Calculated properties

We ran transition-state theory on r²SCAN+rVV10 on the reaction [C4H9S]* + Y(MeCp)3 → MeCp* + [C4H9S]Y(MeCp)2 (Y(MeCp)3 = tris(methylcyclopentadienyl)yttrium) at a full inhibitor layer of butanethiol (bound by BuSH → C4H9S* + ½ H2; 5.6 per nm²), less one molecule per cell, on clean (100)-oriented TiN surface (1.78 nm² slab cell, gas phase at 10 Pa) (remark: not checked against measurements; from a constrained structure, not a true saddle; the reference layer relaxed to a lower form; with estimated vibrations) and found that its log10 of the reaction probability per impingement at T = 250 °C is -42.3. When the reaction MoF6 → MoF4* + F* + F* at a full inhibitor layer of trimethoxy(propyl)silane (bound by Si(nPr)(OMe)3 → SiC5H13O2* + CH2O* + ½ H2; 2.0 per nm²), less one molecule per cell, on Mo(110) (clean surface) (1.54 nm² slab cell, gas phase at 10 Pa) is calculated with transition-state theory on rev-vdW-DF2//r²SCAN+rVV10 (remark: not checked against measurements; an upper limit; with estimated vibrations), the log10 of the reaction probability per impingement at T = 400 °C is 0.0.